{"compound": "dried amorphous SiO2, with strained, exposed Si and 1.4 free OH per nm²", "system": "F atom (bonded to Si of the surface; F-surface Si 1.58 Å) of reacted NF3 (split into FNO (with O from the slab, with no bond to the surface) and 2 × F (on Si)), coverage 0.69 per nm²", "method": "r²SCAN ΔSCF on r²SCAN+rVV10 geometries", "remark": "its lab check passed, but had no case like this; one small patch, and a learned potential made the glass; the surface is metastable, as it has a lower form; other products may be lower", "core-level F 1s binding energy (from the vacuum level of the adsorbate-free surface, calibrated to one measured line) [eV]": 692.56}